Within EAM (force field), the (11-20) surface of Cu2NiCo [R-3m] (3.7 Å film) is found to have a γ_surf of 2.0 J/m^2.

Within r2SCAN+D3(BJ), a Nb_Si center in A15 Mo3Si [Pm-3n] (1 in 8) is found to have an electronic density of states near the Fermi level (within about 0.4 eV) of 0.519 states/eV per atom.